First-principles data

According to DFT (LDA), Gd-doped wurtzite Al0.83Sc0.17N with Gd on 16.7% of cation sites (cell relaxed to zero stress, single Al32Sc8Gd8N48 SQS, all units switched together via the layered hexagonal phase) (remark: the same calculation in r2SCAN+rVV10 missed its lab check; real films switch at far lower fields) has an intrinsic coercive field from max. dE/dP along the path, forward switching of 16.1 MV/cm and an intrinsic coercive field for backward switching, from the steepest slope of the energy path of 18.8 MV/cm.
According to r2SCAN on HSE06 geometries, a substitutional cobalt impurity at the silicon site in 4H-silicon carbide (4H polytype, charge -1, spin 2, on the hexagonal site of Si, about Cs symmetry, nucleus: C with 3 Si at 1.84 to 1.86 Å and 1 Co at 1.98 Å, 1.98 Å from the atom with the most spin, mean of 3 alike) (remark: the ground state is unsure; in a test radical the isotropic part was over 25% off the all-electron value) has a ¹³C Fermi contact term a of 10.6 MHz and a dipolar ¹³C hyperfine coupling constant T (A∥ = a_iso + 2T) of 4.29 MHz.
At the HSE06 on r2SCAN geometries level, an O atom (bonded to 2 In and 2 Ga; 3.20 Å from the defect) at interstitial H (charge -1; as H on metal; nearest metals In at 1.8 Å, In at 2.8 Å, Zn at 3.1 Å, Ga at 3.1 Å and Zn at 3.3 Å) in amorphous InGaZnO4 generated with a cooling rate of 270 K/ps (remark: such values missed their lab check; a learned potential made the glass; usually not the lowest form at this charge) shows a ¹⁷O NMR quadrupolar coupling parameter C_Q of 3.45 MHz.
At the transition-state theory on HSE06-D3(BJ)//r2SCAN+rVV10 level, H2 adsorbed on amorphous Si3N4 with 4.3 NH2 and 4.3 NH per nm², carrying the product of N-H* + MoOF4 → N-MoOF3* + HF (1.16 nm² cell, gas at 10 Pa) (remark: not checked against measurements; one patch of a glass that a learned potential made; the slab has a lower form) shows a log10 θ_mol,eq (fractional, non-reactive) at 250 °C of -7.6.
According to DFT-HSE06, Ga_Hf near the a-HfO2/a-InGaZn4O7 interface (0.7 Å from interface 1 in a-HfO2, coordinated by 5 O) (remark: one site in one model; shallow levels aren't counted) has a stable defect charge at EF − EV = 0, with EV that of a-InGaZn4O7 of 1 e and a thermodynamically stable charge state for EF at the a-InGaZn4O7 CBM of -1 e.
According to detailed balance with unit sticking on r2SCAN+rVV10//rev-vdW-DF2, SiFI3 adsorbed on RhSi(011) (MnP type, b < a < c setting) with Si termination (remark: the same calculation in rev-vdW-DF2 missed its lab check on binding energies; some starts fell apart, so it may be short-lived) has a log10 k_des(200 °C) in s⁻¹ of 8.1, a log10 k_des(300 °C) in s⁻¹ of 9.6 and a log10 k_des(400 °C) in s⁻¹ of 10.6.
At the LAK on r2SCAN geometries level, an O atom (bonded to 2 Ga and 1 Zn; to 2 Ga and 2 Zn without the defect; 2.54 Å from the defect) at interstitial H (charge -1; as H on metal; nearest metals Ga at 1.6 Å, Ga at 2.4 Å, Zn at 2.4 Å, Ga at 2.8 Å and Zn at 2.9 Å) in amorphous In-Ga-Zn oxide (In:Ga:Zn = 1:3:2) (remark: such values missed their lab check; a learned potential made the glass; usually not the lowest form at this charge; includes a lasting rearrangement of the glass) shows a ¹⁷O NMR quadrupolar coupling parameter C_Q of 5.10 MHz.
At the HSE06-D3(BJ)//r2SCAN+rVV10 level, the reaction Mo(CO)5* + H2 → Mo(CO)4(H2)* + CO on Cu2O(100) with 5.6 bridging OH per nm² (a model of copper's native oxide), carrying the product of Mo(CO)6 → Mo(CO)5* + CO (1.43 nm² surface unit cell) (remark: not checked against measurements) shows a ΔE, separated reactants → adsorbed products of 0.98 eV, a reaction energy between isolated reactants and isolated products of 1.09 eV and a by-product desorption energy of 0.10 eV.
At the ωB97M-V//PBE0-D3(BJ) level, the gas-phase reaction BH2(OSiMe3) → BH + SiMe3(OH) (remark: not checked against measurements; the saddle lies below the separated products) shows a ΔH^‡(298 K), single step of 452.5 kJ mol⁻¹, a one-step free-energy barrier, ΔG‡, at T = 298 K and p = 1 bar of 449 kJ mol⁻¹, a one-step free-energy barrier, ΔG‡, at T = 500 K and p = 1 bar of 446 kJ mol⁻¹ and a one-step free-energy barrier, ΔG‡, at T = 700 K and p = 1 bar of 443 kJ mol⁻¹.
At the harmonic transition-state theory on optB88-vdW//rev-vdW-DF2 level, SiCH3(ads) → CH3(ads) + Si(ads) on Si-terminated NiSi2(111) (remark: the same calculation in rev-vdW-DF2 missed its lab check on barriers) shows a 200 °C forward rate constant, log10(k/s⁻¹) of 2.3, a 300 °C forward rate constant, log10(k/s⁻¹) of 4.1, a 400 °C forward rate constant, log10(k/s⁻¹) of 5.4 and a log10 of the reverse rate constant in s⁻¹ at 300 °C, per site at unit coverages of -0.2.
According to RPBE//rev-vdW-DF2, the elementary step CH3Cl* → CH3* + Cl* on the N-terminated (10-11) surface of ε-phase TaN (remark: not checked against measurements) has a reaction energy with each species adsorbed separately of -2.48 eV.
At the RPBE//r2SCAN+rVV10 level, the reaction SiH2Cl2(g) → SiH2Cl* + Cl* (dissociative adsorption) at the two atoms of one dimer (bare Si and bare Si) on H-terminated Si0.75Ge0.25(001)-(2×1) apart from the reaction site (surface cell area 2.41 nm²) (remark: r2SCAN+rVV10 missed its lab check on barriers; one random arrangement of the alloy) shows an activation energy with respect to the adsorbed reactant of 0.08 eV, a ΔETS with reactants at infinite separation as reference of 0.20 eV, a reverse reaction barrier of 1.85 eV and an energetic span δE, max(Ej − Ei) with state j after state i of 0.20 eV.
At the DFT-r2SCAN level, wurtzite AlN with Mg on 8.33% of the cation sites and Ti on 8.33% of the cation sites ((0001) film at +2% biaxial strain, one quasi-random Al40Mg4Ti4N48 cell) (remark: not checked against measurements) shows a c-axis longitudinal acoustic velocity with piezoelectric stiffening of 9.74 km s⁻¹.
According to LAK on r2SCAN geometries, an O atom (bonded to 1 In and 2 Ga; 3.33 Å from the defect) at interstitial H (charge -1; as a hydroxyl; nearest metals Ga at 2.5 Å, In at 2.6 Å, Ga at 2.8 Å, In at 3.2 Å and In at 3.3 Å) in amorphous In-Ga-O with In:Ga = 1:1 (remark: such values missed their lab check; a learned potential made the glass; metals trap two of the electrons, and in HSE06 such forms are almost never as stable as charge +1) has a ¹⁷O NMR quadrupolar coupling parameter C_Q of 4.17 MHz.
At the transition-state theory on r2SCAN+rVV10 level, a Pt adatom on Ru(0001) (remark: this method missed its lab check on barriers) shows a jump rate per path along the easiest diffusion direction at 25 °C of 2.7e+07 s⁻¹, a jump rate per path along the easiest diffusion direction at 100 °C of 2.5e+08 s⁻¹, a jump rate per path along the easiest diffusion direction at 250 °C of 3.2e+09 s⁻¹ and a jump rate per path along the easiest diffusion direction at 400 °C of 1.3e+10 s⁻¹.
According to transition-state theory on RPBE with r2SCAN+rVV10's prefactor, a single Ru adatom on the Ta(110) surface whose outermost layer is one-quarter W (remark: not checked against measurements; the added element's arrangement is assumed) has a jump rate per path along the easiest diffusion direction at 25 °C of 7.3e-05 s⁻¹, a jump rate per path along the easiest diffusion direction at 100 °C of 0.15 s⁻¹, a jump rate per path along the easiest diffusion direction at 250 °C of 840 s⁻¹ and a jump rate per path along the easiest diffusion direction at 400 °C of 100000 s⁻¹.
At the optB88-vdW//rev-vdW-DF2 level, the reaction SiIOCH3* → CH3O* + SiI* on Si-terminated TaSi2(10-12) (remark: the same calculation in rev-vdW-DF2 missed its lab check; a pose with a barely broken bond is lower) shows a barrier height from the adsorbed reactant to the transition state of 0.02 eV.
According to PW6B95-D3(BJ) on a saddle from the learned potential OrbMol-v2, the gas-phase silylation MoOF4 + Si2H6 → MoO(SiH3)F3 + SiH3F (remark: not checked against measurements; DFT didn't confirm this saddle) has an Eel(TS) − ΣE_el(isolated reactants) for the singlet path of 110.1 kJ mol⁻¹.
According to ωB97X-D3(BJ), gaseous BCl(OH2)⁺ (doublet, cation of: aquachloroboron) has a B–Cl separation of 1.670 Å, a B–O separation of 1.465 Å and a Cl-B-O bond angle of 119 deg.
At the rev-vdW-DF2 with spin-orbit coupling level, the AbA BcB CaC AbA BcB CaC AbA polytype of 7-layer WS2 (stacking notation starts at the bottom, capitals mark anions) (remark: not checked against measurements) shows a difference in mean electrostatic potential at the atomic sites (layer 2 minus layer 1, counted from the bottom) of -51.8 mV, a difference in mean electrostatic potential at the atomic sites (layer 3 minus layer 2, counted from the bottom) of -60.6 mV, a difference in mean electrostatic potential at the atomic sites (layer 4 minus layer 3, counted from the bottom) of -60.7 mV, a difference in mean electrostatic potential at the atomic sites (layer 5 minus layer 4, counted from the bottom) of -60.7 mV, a difference in mean electrostatic potential at the atomic sites (layer 6 minus layer 5, counted from the bottom) of -60.8 mV and a difference in mean electrostatic potential at the atomic sites (layer 7 minus layer 6, counted from the bottom) of -68.5 mV.
According to r2SCAN with HSE06 band edges, N on O's site in cubic Y2O3 in Ia-3 (remark: this method missed its lab check on levels) has a zero-phonon energy for electron capture at a centre of charge 0 of 3.20 eV, a dFC (electron capture, initial charge state 0) of 0.94 eV, an average phonon energy ⟨ħω⟩ for electron trapping at a defect of charge 0 of 53 meV, a lower bound on the Huang–Rhys factor S for electron capture in charge state 0 of 17.9, a classical activation energy for non-radiative electron capture by a centre of charge 0 of 1.35 eV and an emission linewidth at 300 K for electron capture by the 0 charge state of 0.60 eV.
According to DFT-HSE06, an O vacancy (charge +1; the missing O was bonded to 3 Ga; nearest metals Ga at 1.7 Å, Ga at 1.9 Å, Ga at 2.1 Å, Ga at 3.0 Å and Ga at 3.5 Å) in amorphous Ga2O3 (remark: not checked against measurements; a learned potential made the glass) has an energy with respect to the mean of the two adjacent charge states (positive means this state is never stable) of 1.58 eV.
At the r2SCAN+rVV10 level, the reaction Si-O + H2 → Si-H + H-O of one molecule with one Si-O bond in organosilicate glass (SiCOH) with one methyl group to each Si (modelled as Si22C22O33H66) (at one 1.63 Å bond picked as typical, with the attacked Si bonded to 3 O and 1 C, and the leaving O to 2 Si at an angle of 148° to the bond, at the transition state) (remark: the glass is a bond-switching model) shows an imaginary frequency ωi of the unstable mode in an otherwise rigid glass of 513 cm^-1, a Si(attacked)–O(leaving) distance of 1.92 Å, a Si–H distance (attacked atom to the molecule's attacking atom) of 1.68 Å, a H–H separation between the attacking and transferring atoms of the molecule of 1.21 Å and a leaving O–transferred H separation of 1.08 Å.
At the harmonic transition-state theory on RPBE//rev-vdW-DF2 level, the surface step MoO2Cl2* + Si* ⟶ MoO2Cl* + SiCl* on Mo5Si3(110) terminated by Si shows a log10 of the reverse rate constant in s⁻¹ at 300 °C, per site at unit coverages of 4.6.
At the optB88-vdW//r2SCAN+rVV10 level, the reaction Hf(NMe2)4 → HfC8H24N4(H)* (in which the surface's O-H bond parts, with what it took from the surface in brackets; Hf(NMe2)4 = tetrakis(dimethylamido)hafnium) at a full inhibitor layer of trimethoxy(phenyl)silane (bound by SiPh(OMe)3 + H* → SiC8H11O2* + CH4O; 2.5 per nm²) on amorphous HfO2 with 6.7 OH/nm² (1.19 nm² surface unit cell) (remark: not checked against measurements; a product has no bond to the surface, and might desorb; a surface atom is drawn up, over an unknown barrier; one patch of a glass that a learned potential made) shows a ΔE, separated reactants → adsorbed products of 0.43 eV.
According to ωB97M-V/SMD//B3LYP-D4 with no outer waters, aqueous-phase [Cu(C2H4NO2)2(H2O)] (square pyramidal, doublet, ligand bound by 2 amine N and 2 carboxyl O; ligand, in any protonation state: glycinate) has a Cu–O(carboxy) WBI of 0.21, a Cu–N(amine) Wiberg bond index of 0.23 and a Cu–OH2 Wiberg bond index of 0.05.
According to r2SCAN+rVV10, La-doped wurtzite Ga0.75Sc0.25N with La on 4.17% of cation sites (σ = 0, single SQS configuration, Ga34Sc12La2N48) (remark: not checked against measurements) has a static dielectric constant in the c-plane, strain-clamped of 11.20 and a static k value along c at fixed strain of 13.75.
According to ωB97M-V//ωB97X-D3(BJ), the gas-phase dissociation Ti(iPr)Cl3⁺ → Ti(iPr)Cl2 + Cl⁺ (remark: not checked against measurements) has a fragmentation energy at 0 K of 8.25 eV.
At the r2SCAN+rVV10 level, a free-standing (001) film of 4 cation layers cut from tetragonal (P42/nmc) ZrO2 (indexed on a 3.6 × 3.6 × 5.2 Å cell, in-plane lattice relaxed, with areas as cut, bare) (remark: not checked against measurements; the film left that phase as it relaxed, and what it became depends on the search) shows an average surface M–O_2c bond length of 1.98 Å, a ⟨q_Bader⟩ of surface O_2c of -1.24 e, an average surface M–O_4c bond length of 2.22 Å and a ⟨q_Bader⟩ of surface O_4c of -1.37 e.
According to PBEsol on r2SCAN geometries, Ir at an Ni site in a-Ni50Ta50 (avg. over sites) (remark: the same calculation in r2SCAN missed its lab check; a learned potential made the glass; only 2 sites gave a value; sites were chosen for an easy hop of the host's atom) has a ΔQ relative to Ni self-diffusion (ΔEm − Eb, vacancy mechanism, Eb > 0 for attraction) of -0.02 eV.
At the DFT-r2SCAN level, Ru-doped Σ9 (114)[1-10] symmetric tilt grain boundary in bcc Mo (most favorable segregation site, 1 solute per 0.84 nm²) shows a distance between the ruthenium solute and its closest molybdenum neighbor of 2.50 Å, a Bader charge on the Ru solute atom of -1.05 e and a Voronoi atomic volume of segregated Ru of 14.7 Å3.
At the ωB97M-V//ωB97X-D3(BJ) level, the gas-phase dissociative ionization e⁻ + ZnCl(OEt) → Zn(OEt)⁺ + Cl + 2 e⁻ (remark: not checked against measurements) shows a reaction threshold energy from thermochemistry at 0 K of 12.66 eV.